Compound	Space group	Functional	Net magnetic moment [μB per atom]
Ba2Ge	Pnma	r2SCAN+rVV10	0.00
Ru63Ir	Fmm2	r²SCAN	0.00
NbRe	Cmmm	GGA-PBEsol	0.00
ZrSnSe4	Imm2	HSEsol	0.00
SrCaCd4	Imm2	r²SCAN	0.00
Ag2CuSbS4	I-4	r2SCAN+rVV10	0.00
In2SbS	P4/mmm	r2SCAN+rVV10	0.00
MgSiAsP	Cc	HSE	0.00
Na2MgBr4	Pbam	r2SCAN+rVV10	0.00
NaTa2C3	P-3m1	r²SCAN	0.00
Ni2VO2(BO3)	P2_12_12	r2SCAN+U	0.00
Hf2Os3Al	R-3m	r²SCAN	0.24